N at the Σ7 (0001) twist grain boundary in hcp Ru (one solute atom per 1.33 nm²) was studied in RPBE (remark: the same calculation in r2SCAN missed its lab check), where its energy change on moving the solute from an interstitial site in bulk Ru to the most stable segregation site equals -1.38 eV.